{"compound": "AlGa3O6", "space_group": "Cm", "method": "PBEsol", "formation energy [eV/atom]": -2.22}
{"compound": "Sc2O3", "space_group": "Pbcn", "method": "PBE", "formation energy [eV/atom]": -3.48, "experimental value": "Sc2O3 (C-type (bcc), Ia-3): formation enthalpy -1909 kJ/mol (298.15 K)"}
{"compound": "Ce2PAs", "space_group": "R-3m", "method": "MACE-MPA-0 (machine-learned potential)", "formation energy [eV/atom]": -1.46}
{"compound": "HfZrTi2Ge4Si4", "space_group": "C2", "method": "PET-OMAD-S (machine-learned potential)", "formation energy [eV/atom]": -0.57}
{"compound": "Hf2SnGeO8", "space_group": "Pm", "method": "PBE", "formation energy [eV/atom]": -2.46}
{"compound": "SnPb3S4", "space_group": "Pm-3m", "method": "MACE-MPA-0 (machine-learned potential)", "formation energy [eV/atom]": -0.50}
{"compound": "BiSbS3", "system": "two-dimensional (2D) nanosheet", "method": "PBE", "formation energy [eV/atom]": -0.28}
{"compound": "KNa3Se2", "space_group": "P-4m2", "method": "SevenNet-l3i5+D3(BJ) (machine-learned potential)", "formation energy [eV/atom]": -1.08}
{"compound": "Mg2Ti3O8", "space_group": "C2/m", "method": "SevenNet-0 (machine-learned potential)", "formation energy [eV/atom]": -2.97}
{"compound": "antifluorite diberyllium boride", "method": "RPBE", "remark": "doubtful: it includes the strain energy of another functional's geometry", "formation energy [eV/atom]": 0.07, "experimental value": "formation enthalpy -16.7 kcal/mol (298 K)"}
{"compound": "BiSbSeTe2", "space_group": "C2/m", "system": "two-dimensional (2D) nanosheet, 1 monolayer", "method": "r²SCAN+D3(BJ)-ATM", "remark": "doubtful: it includes the strain energy of another functional's geometry", "formation energy [eV/atom]": -0.22}
{"compound": "RbO", "space_group": "Immm", "method": "LAK", "remark": "doubtful: it includes the strain energy of another functional's geometry", "formation energy [eV/atom]": -1.23, "experimental value": "formation enthalpy -472 kJ/mol for Rb2O2 (298 K)"}
{"compound": "PbGeSi6C6Sn2", "space_group": "Pm", "method": "PET-OMAD-S (machine-learned potential)", "formation energy [eV/atom]": 0.27}
{"compound": "sodium bismuth disulfide", "space_group": "Fdd2", "method": "PBE", "remark": "doubtful: it includes the strain energy of another functional's geometry", "formation energy [eV/atom]": -0.73}
{"compound": "Mo4SSe4Te3", "space_group": "Pm", "method": "MACE-MPA-0 (machine-learned potential)", "remark": "doubtful: it includes the strain energy of another functional's geometry", "formation energy [eV/atom]": -0.52}
{"compound": "silicon dioxide", "space_group": "P6_222", "method": "SevenNet-l3i5+D3(BJ) (machine-learned potential)", "formation energy [eV/atom]": -2.81, "experimental value": "SiO2 (cristobalite): formation enthalpy -909.5 kJ/mol (298 K, marked uncertain)"}